DFT results

crystal  case  functional  remark  result
amorphous In-Ga-Zn-O (In:Ga:Zn = 1:4:1)  O atom (neighbours Zn at 1.91 Å (which has 4 O), In at 2.11 Å (5 O), In at 2.19 Å (6 O)), quenched, defect-free, sample ID 4, 1 eV broadening applied, energy calibrant: measured ZnO peak  LAK with a full core hole on r2SCAN geometries  such values missed their lab check; a learned potential made the glass  E_onset (O K-edge, σ = 0.25 Mb) 531.30 eV; E_centroid (O K-edge XAS, 528–548 eV) 538.01 eV; photon energy of the 1st of 4 absorption maxima at the oxygen K edge 533.1 eV; O K-edge absorption peak energy (2nd of 4 peaks) 536.6 eV; oxygen K-edge NEXAFS peak position (3rd peak out of 4) 539.6 eV; photon energy of the 4th of 4 absorption maxima at the oxygen K edge 543.9 eV
reaction Si2H6* → 2 SiH3* on Ni-terminated δ-Ni2Si(100) (axes b < a < c) precovered with 5.7 CO per nm²  1.05 nm² of surface per periodic cell  r2SCAN+rVV10//rev-vdW-DF2  not checked against measurements; an adsorbate has partly split; it may split as it lands; the layer rearranges into a higher form than its reference, and a lower one may exist  reaction energy with each species adsorbed separately -1.00 eV